Calculated properties

crystal	space group	system	functional	surface formation energy [J/m²]
tetragonal Zr2Co2Cu	P4/mbm, No. 127	(101) slab, slab thickness = 12.2 Å	GGA-PBEsol	1.98